{"formula": "amorphous InGaZnO4 of low density (5.24 g/cm³)", "case": "Zn atom (neighbours O at 1.88, 1.92, 2.07 and 2.18 Å; H at 1.74 Å; nearest metal Zn at 2.72 Å; 1.74 Å from the defect) at an O vacancy holding two H (charge +1; as two H on metals; the missing O was bonded to 2 In and 2 Zn; nearest metals In at 2.0 Å, In at 2.2 Å, Zn at 2.2 Å, Zn at 2.3 Å and Ga at 3.4 Å)", "xc": "LAK on r²SCAN geometries", "remark": "a learned potential made the glass; this form is never the stable one in HSE06", "s-orbital spin population in the atom's PAW sphere [electrons]": -0.012, "p-orbital spin population in the atom's PAW sphere [electrons]": -0.003, "spin-up minus spin-down d occupation in the atom's PAW sphere [electrons]": 0.090}
{"formula": "amorphous InZnO_x (In/Zn = 1/1)", "case": "O atom (neighbours Zn at 2.04 Å (which has 4 O), In at 2.21 Å (5 O), In at 2.26 Å (5 O), In at 2.34 Å (6 O); 3.02 Å from the defect) at an O vacancy (charge +1; the missing O was bonded to 2 In and 3 Zn; nearest metals Zn at 1.9 Å, In at 2.2 Å, Zn at 2.4 Å, Zn at 2.6 Å and In at 2.6 Å)", "xc": "HSE06 on r²SCAN geometries", "remark": "a learned potential made the glass; it may ionize in a larger cell; this form is never the stable one in HSE06", "s-orbital spin population in the atom's PAW sphere [electrons]": 0.006, "p-orbital spin population in the atom's PAW sphere [electrons]": 0.044}
{"formula": "amorphous GaZnO_x (Ga/Zn = 1/1)", "case": "Zn atom (neighbours O at 1.94, 2.00, 2.04 and 2.44 Å; nearest metal Ga at 2.65 Å; 2.19 Å from the defect) at an O vacancy (charge +1; the missing O was bonded to 1 Ga and 2 Zn; nearest metals Ga at 1.5 Å, Zn at 2.1 Å, Zn at 2.2 Å, Ga at 2.9 Å and Ga at 3.2 Å)", "xc": "DFT-r2SCAN", "remark": "a learned potential made the glass; this form is never the stable one in HSE06", "s-orbital spin population in the atom's PAW sphere [electrons]": 0.050, "p-orbital spin population in the atom's PAW sphere [electrons]": 0.043, "spin-up minus spin-down d occupation in the atom's PAW sphere [electrons]": 0.010}
{"formula": "amorphous In-Ga-Zn-O (In:Ga:Zn = 5:1:6)", "case": "O atom (neighbours Zn at 1.95 Å (which has 4 O), Zn at 1.98 Å (5 O), Zn at 2.03 Å (4 O), In at 2.17 Å (5 O); 2.93 Å from the defect) at an O vacancy (charge +1; the missing O was bonded to 1 In, 1 Ga and 2 Zn; nearest metals Ga at 1.6 Å, In at 2.1 Å, Zn at 2.2 Å, Zn at 2.9 Å and Zn at 2.9 Å)", "xc": "LAK on r²SCAN geometries", "remark": "a learned potential made the glass; it may ionize in a larger cell; this form is never the stable one in HSE06", "s-orbital spin population in the atom's PAW sphere [electrons]": 0.006, "p-orbital spin population in the atom's PAW sphere [electrons]": 0.071}
{"formula": "amorphous In-Ga-Zn-O (In:Ga:Zn = 2:1:2)", "case": "Ga atom (neighbours O at 1.86, 1.87 and 1.87 Å; nearest metal In at 3.04 Å; 1.59 Å from the defect) with the most spin in its sphere at an O vacancy (charge +1; the missing O was bonded to 2 Ga and 1 Zn; nearest metals Ga at 1.6 Å, Zn at 2.2 Å, Ga at 2.7 Å, Zn at 2.9 Å and Ga at 3.4 Å)", "xc": "HSE06 on r²SCAN geometries", "remark": "a learned potential made the glass; this form is never the stable one in HSE06", "s-orbital spin population in the atom's PAW sphere [electrons]": 0.125, "p-orbital spin population in the atom's PAW sphere [electrons]": 0.120, "spin-up minus spin-down d occupation in the atom's PAW sphere [electrons]": 0.006}
{"formula": "amorphous In-Ga-Zn-O (In:Ga:Zn = 2:1:1)", "case": "Ga atom (neighbours O at 1.87, 1.89, 1.90 and 1.92 Å; nearest metal In at 3.06 Å; 1.97 Å from the defect) at an O vacancy (charge +1; the missing O was bonded to 1 In, 1 Ga and 1 Zn; nearest metals Zn at 1.7 Å, Ga at 2.0 Å, In at 2.2 Å, Ga at 2.8 Å and Zn at 3.5 Å)", "xc": "HSE06 on r²SCAN geometries", "remark": "a learned potential made the glass; it may ionize in a larger cell; this form is never the stable one in HSE06", "s-orbital spin population in the atom's PAW sphere [electrons]": 0.005, "p-orbital spin population in the atom's PAW sphere [electrons]": 0.009, "spin-up minus spin-down d occupation in the atom's PAW sphere [electrons]": 0.006}
{"formula": "amorphous GaZnO_x (Ga/Zn = 1/5)", "case": "Zn atom (neighbours O at 1.97, 1.99, 2.02, 2.13 and 2.25 Å; nearest metal Zn at 2.94 Å; 4.89 Å from the defect) at interstitial H (charge 0; as H on metal; nearest metals Zn at 1.7 Å, Zn at 1.8 Å, Zn at 3.0 Å, Zn at 3.1 Å and Zn at 3.3 Å)", "xc": "LAK on r²SCAN geometries", "remark": "a learned potential made the glass; this form is never the stable one in HSE06", "s-orbital spin population in the atom's PAW sphere [electrons]": -0.001, "p-orbital spin population in the atom's PAW sphere [electrons]": -0.001, "spin-up minus spin-down d occupation in the atom's PAW sphere [electrons]": 0.011}
{"formula": "amorphous In-Zn oxide (In:Zn = 5:1)", "case": "O atom (neighbours Zn at 1.94 Å (which has 4 O), Zn at 2.14 Å (5 O), In at 2.16 Å (6 O), In at 2.17 Å (4 O); 3.04 Å from the defect) at an O vacancy (charge +1; the missing O was bonded to 4 In; nearest metals In at 1.9 Å, In at 2.1 Å, In at 2.4 Å, In at 2.9 Å and In at 3.7 Å)", "xc": "HSE06 on r²SCAN geometries", "remark": "a learned potential made the glass; it may ionize in a larger cell; this form is never the stable one in HSE06", "s-orbital spin population in the atom's PAW sphere [electrons]": 0.006, "p-orbital spin population in the atom's PAW sphere [electrons]": 0.053}
{"formula": "amorphous In-Ga-Zn oxide (In:Ga:Zn = 1:2:1)", "case": "Ga atom (neighbours O at 1.88, 1.89 and 1.91 Å; nearest metal Zn at 2.82 Å; 1.59 Å from the defect) with the most spin in its sphere at an O vacancy (charge +1; the missing O was bonded to 1 In and 2 Ga; nearest metals Ga at 1.6 Å, Ga at 2.8 Å, In at 2.8 Å, In at 2.9 Å and Zn at 3.2 Å)", "xc": "DFT-r2SCAN", "remark": "a learned potential made the glass; this form is never the stable one in HSE06", "s-orbital spin population in the atom's PAW sphere [electrons]": 0.163, "p-orbital spin population in the atom's PAW sphere [electrons]": 0.128, "spin-up minus spin-down d occupation in the atom's PAW sphere [electrons]": -0.002}
{"formula": "amorphous In-Ga-Zn-O (In:Ga:Zn = 1:4:1)", "case": "Ga atom (neighbours O at 1.82, 1.82 and 1.91 Å; nearest metal Ga at 3.13 Å; 1.73 Å from the defect) with the most spin in its sphere at an O vacancy (charge +1; the missing O was bonded to 3 Ga; nearest metals Ga at 1.7 Å, Ga at 2.0 Å, Ga at 2.1 Å, Ga at 2.8 Å and Ga at 3.4 Å)", "xc": "DFT-r2SCAN", "remark": "a learned potential made the glass; this form is never the stable one in HSE06", "s-orbital spin population in the atom's PAW sphere [electrons]": 0.104, "p-orbital spin population in the atom's PAW sphere [electrons]": 0.117, "spin-up minus spin-down d occupation in the atom's PAW sphere [electrons]": 0.006}
{"formula": "amorphous In-Ga-Zn oxide (In:Ga:Zn = 1:3:2)", "case": "Ga atom (neighbours O at 1.83, 1.87 and 1.87 Å; nearest metal Ga at 2.88 Å; 1.87 Å from the defect) with the most spin in its sphere at an O vacancy holding one H (charge 0; as H on metal; the missing O was bonded to 1 In and 2 Ga; nearest metals Ga at 1.6 Å, Ga at 1.9 Å, In at 2.5 Å, Zn at 3.3 Å and In at 3.5 Å)", "xc": "HSE06 on r²SCAN geometries", "remark": "a learned potential made the glass; it may ionize in a larger cell; this form is never the stable one in HSE06", "s-orbital spin population in the atom's PAW sphere [electrons]": 0.129, "p-orbital spin population in the atom's PAW sphere [electrons]": 0.111, "spin-up minus spin-down d occupation in the atom's PAW sphere [electrons]": 0.007}
{"formula": "amorphous In-Ga-Zn oxide (In:Ga:Zn = 1:1:2)", "case": "Zn atom (neighbours O at 1.89, 1.93 and 1.94 Å; nearest metal Zn at 2.92 Å; 1.82 Å from the defect) at an O vacancy (charge +1; the missing O was bonded to 1 In, 1 Ga and 2 Zn; nearest metals Zn at 1.8 Å, In at 2.0 Å, Zn at 2.3 Å, Ga at 2.5 Å and Zn at 3.2 Å)", "xc": "LAK on r²SCAN geometries", "remark": "a learned potential made the glass; it may ionize in a larger cell; this form is never the stable one in HSE06", "s-orbital spin population in the atom's PAW sphere [electrons]": 0.033, "p-orbital spin population in the atom's PAW sphere [electrons]": 0.034, "spin-up minus spin-down d occupation in the atom's PAW sphere [electrons]": 0.010}
{"formula": "amorphous GaZnO_x (Ga/Zn = 5/1)", "case": "O atom (neighbours Ga at 1.84 Å (which has 4 O), Ga at 1.91 Å (4 O), Zn at 2.15 Å (4 O); 1.6 Å from the defect) at an O vacancy (charge +1; the missing O was bonded to 3 Ga; nearest metals Ga at 1.6 Å, Ga at 2.0 Å, Ga at 2.1 Å, Zn at 3.1 Å and Ga at 3.1 Å)", "xc": "HSE06 on r²SCAN geometries", "remark": "a learned potential made the glass; this form is never the stable one in HSE06", "s-orbital spin population in the atom's PAW sphere [electrons]": 0.006, "p-orbital spin population in the atom's PAW sphere [electrons]": 0.044}
{"formula": "amorphous In-Ga-Zn oxide (In:Ga:Zn = 2:3:1)", "case": "In atom (neighbours O at 2.09, 2.11, 2.20, 2.25 and 2.32 Å; H at 2.00 Å; nearest metal In at 2.98 Å; 2.0 Å from the defect) at an O vacancy holding one H (charge 0; as H on metal; the missing O was bonded to 1 In and 2 Ga; nearest metals Ga at 1.8 Å, Ga at 1.9 Å, In at 2.2 Å, Ga at 3.5 Å and Ga at 3.8 Å)", "xc": "HSE06 on r²SCAN geometries", "remark": "a learned potential made the glass; this form is never the stable one in HSE06", "s-orbital spin population in the atom's PAW sphere [electrons]": -0.004, "p-orbital spin population in the atom's PAW sphere [electrons]": -0.001, "spin-up minus spin-down d occupation in the atom's PAW sphere [electrons]": 0.002}
{"formula": "amorphous In-Ga-Zn-O (In:Ga:Zn = 4:1:1)", "case": "O atom (neighbours In at 2.18 Å (which has 5 O), In at 2.21 Å (6 O), In at 2.23 Å (6 O), Zn at 2.30 Å (5 O); 4.8 Å from the defect) at an O vacancy holding one H (charge 0; as H on metal; the missing O was bonded to 3 In and 1 Zn; nearest metals Zn at 1.6 Å, In at 2.1 Å, In at 2.2 Å, In at 3.6 Å and In at 3.6 Å)", "xc": "HSE06 on r²SCAN geometries", "remark": "a learned potential made the glass; this form is never the stable one in HSE06", "s-orbital spin population in the atom's PAW sphere [electrons]": 0.007, "p-orbital spin population in the atom's PAW sphere [electrons]": 0.071}
{"formula": "amorphous Ga2O3", "case": "Ga atom (neighbours O at 1.85, 1.87 and 1.91 Å; nearest metal Ga at 2.93 Å; 1.68 Å from the defect) with the most spin in its sphere at an O vacancy (charge +1; the missing O was bonded to 3 Ga; nearest metals Ga at 1.7 Å, Ga at 2.1 Å, Ga at 2.4 Å, Ga at 2.6 Å and Ga at 3.3 Å)", "xc": "LAK on r²SCAN geometries", "remark": "a learned potential made the glass; this form is never the stable one in HSE06", "s-orbital spin population in the atom's PAW sphere [electrons]": 0.152, "p-orbital spin population in the atom's PAW sphere [electrons]": 0.126, "spin-up minus spin-down d occupation in the atom's PAW sphere [electrons]": 0.002}
{"formula": "amorphous In-Ga-Zn-O (In:Ga:Zn = 1:3:6)", "case": "O atom (neighbours Ga at 1.81 Å (which has 3 O), Ga at 1.86 Å (5 O), Zn at 2.00 Å (4 O); 3.15 Å from the defect) at an O vacancy (charge +1; the missing O was bonded to 2 Ga and 1 Zn; nearest metals Ga at 1.6 Å, Ga at 1.8 Å, Zn at 2.5 Å, Ga at 3.4 Å and Zn at 3.5 Å)", "xc": "DFT-r2SCAN", "remark": "a learned potential made the glass; this form is never the stable one in HSE06", "s-orbital spin population in the atom's PAW sphere [electrons]": 0.002, "p-orbital spin population in the atom's PAW sphere [electrons]": 0.063}
{"formula": "amorphous In-Ga oxide (In:Ga = 3:1)", "case": "In atom (neighbours O at 2.09, 2.14, 2.14, 2.18, 2.19 and 2.47 Å; nearest metal In at 3.24 Å; 4.74 Å from the defect) at an O vacancy holding one H (charge 0; as H on metal; the missing O was bonded to 2 In and 1 Ga; nearest metals In at 2.0 Å, In at 2.1 Å, In at 3.4 Å, In at 3.5 Å and In at 3.7 Å)", "xc": "LAK on r²SCAN geometries", "remark": "a learned potential made the glass; this form is never the stable one in HSE06", "s-orbital spin population in the atom's PAW sphere [electrons]": 0.002, "p-orbital spin population in the atom's PAW sphere [electrons]": 0.001, "spin-up minus spin-down d occupation in the atom's PAW sphere [electrons]": 0.001}
{"formula": "amorphous In-Ga-Zn-O (In:Ga:Zn = 3:1:2)", "case": "O atom (neighbours In at 2.08 Å (which has 5 O), In at 2.08 Å (4 O), In at 2.18 Å (5 O); 3.31 Å from the defect) at an O vacancy (charge +1; the missing O was bonded to 2 In and 1 Ga; nearest metals In at 1.9 Å, In at 2.1 Å, Ga at 2.3 Å, In at 3.3 Å and In at 3.7 Å)", "xc": "LAK on r²SCAN geometries", "remark": "a learned potential made the glass; it may ionize in a larger cell; this form is never the stable one in HSE06", "s-orbital spin population in the atom's PAW sphere [electrons]": 0.004, "p-orbital spin population in the atom's PAW sphere [electrons]": 0.059}
{"formula": "amorphous In-Ga-Zn-O (In:Ga:Zn = 2:1:3)", "case": "H atom (neighbours In at 1.93 Å (which has 5 O), In at 2.00 Å (5 O); nearest O at 2.54 and 2.59 Å) at an O vacancy holding one H (charge 0; as H on metal; the missing O was bonded to 3 In and 1 Zn; nearest metals In at 2.0 Å, In at 2.1 Å, Zn at 2.4 Å, Zn at 3.2 Å and Zn at 3.2 Å)", "xc": "LAK on r²SCAN geometries", "remark": "a learned potential made the glass; it may ionize in a larger cell; this form is never the stable one in HSE06", "s-orbital spin population in the atom's PAW sphere [electrons]": 0.003}
{"formula": "amorphous In-Ga-Zn-O (In:Ga:Zn = 3:1:1)", "case": "In atom (neighbours O at 1.98, 2.04, 2.09 and 2.10 Å; nearest metal In at 3.06 Å; 2.56 Å from the defect) at an O vacancy (charge +1; the missing O was bonded to 4 In; nearest metals In at 2.1 Å, In at 2.2 Å, In at 2.6 Å, In at 2.6 Å and In at 3.7 Å)", "xc": "HSE06 on r²SCAN geometries", "remark": "a learned potential made the glass; the structure isn't a minimum in HSE06; it may ionize in a larger cell; this form is never the stable one in HSE06", "s-orbital spin population in the atom's PAW sphere [electrons]": 0.004, "p-orbital spin population in the atom's PAW sphere [electrons]": 0.000, "spin-up minus spin-down d occupation in the atom's PAW sphere [electrons]": 0.000}
{"formula": "amorphous InGaO_x (In/Ga = 1/1)", "case": "In atom (neighbours O at 2.05, 2.11, 2.24 and 2.26 Å; nearest metal Ga at 2.93 Å; 1.87 Å from the defect) with the most spin in its sphere at an O vacancy (charge +1; the missing O was bonded to 3 In and 1 Ga; nearest metals In at 1.9 Å, In at 2.1 Å, Ga at 2.4 Å, In at 2.6 Å and In at 3.8 Å)", "xc": "DFT-r2SCAN", "remark": "a learned potential made the glass; this form is never the stable one in HSE06", "s-orbital spin population in the atom's PAW sphere [electrons]": 0.102, "p-orbital spin population in the atom's PAW sphere [electrons]": 0.089, "spin-up minus spin-down d occupation in the atom's PAW sphere [electrons]": 0.003}
{"formula": "amorphous In-Zn oxide (In:Zn = 1:5)", "case": "Zn atom (neighbours O at 1.86, 1.94 and 1.98 Å; nearest metal Zn at 2.62 Å; 2.21 Å from the defect) at an O vacancy holding one H (charge 0; as H on metal; the missing O was bonded to 1 In and 2 Zn; nearest metals In at 1.7 Å, Zn at 2.2 Å, Zn at 2.5 Å, Zn at 2.6 Å and Zn at 3.1 Å)", "xc": "LAK on r²SCAN geometries", "remark": "a learned potential made the glass; this form is never the stable one in HSE06", "s-orbital spin population in the atom's PAW sphere [electrons]": 0.001, "p-orbital spin population in the atom's PAW sphere [electrons]": 0.020, "spin-up minus spin-down d occupation in the atom's PAW sphere [electrons]": 0.019}
{"formula": "amorphous GaZnO_x (Ga/Zn = 2/1)", "case": "Ga atom (neighbours O at 1.91, 1.91, 1.95, 2.00 and 2.08 Å; nearest metal Zn at 2.89 Å; 4.31 Å from the defect) at an O vacancy (charge +1; the missing O was bonded to 2 Ga and 1 Zn; nearest metals Ga at 1.7 Å, Ga at 1.8 Å, Zn at 2.2 Å, Zn at 3.0 Å and Ga at 3.0 Å)", "xc": "DFT-r2SCAN", "remark": "a learned potential made the glass; this form is never the stable one in HSE06", "s-orbital spin population in the atom's PAW sphere [electrons]": 0.005, "p-orbital spin population in the atom's PAW sphere [electrons]": 0.005, "spin-up minus spin-down d occupation in the atom's PAW sphere [electrons]": 0.001}
{"formula": "amorphous In-Ga oxide (In:Ga = 1:5)", "case": "In atom (neighbours O at 2.11, 2.12, 2.15, 2.20 and 2.58 Å; nearest metal Ga at 2.93 Å; 2.09 Å from the defect) at an O vacancy holding one H (charge 0; as H on metal; the missing O was bonded to 1 In and 2 Ga; nearest metals Ga at 1.9 Å, In at 2.1 Å, Ga at 2.1 Å, Ga at 3.1 Å and Ga at 3.6 Å)", "xc": "LAK on r²SCAN geometries", "remark": "a learned potential made the glass; this form is never the stable one in HSE06", "s-orbital spin population in the atom's PAW sphere [electrons]": 0.054, "p-orbital spin population in the atom's PAW sphere [electrons]": 0.044, "spin-up minus spin-down d occupation in the atom's PAW sphere [electrons]": 0.009}
{"formula": "amorphous Ga-Zn oxide (Ga:Zn = 1:2)", "case": "O atom (neighbours Ga at 1.85 Å (which has 4 O), Ga at 1.89 Å (5 O), Zn at 1.97 Å (4 O); H at 2.25 Å; 2.25 Å from the defect) at interstitial H (charge 0; as H on metal; nearest metals Zn at 1.8 Å, Zn at 2.3 Å, Zn at 2.4 Å, Ga at 2.7 Å and Ga at 2.8 Å)", "xc": "DFT-r2SCAN", "remark": "a learned potential made the glass; the structure isn't a minimum in HSE06; this form is never the stable one in HSE06", "s-orbital spin population in the atom's PAW sphere [electrons]": 0.004, "p-orbital spin population in the atom's PAW sphere [electrons]": 0.076}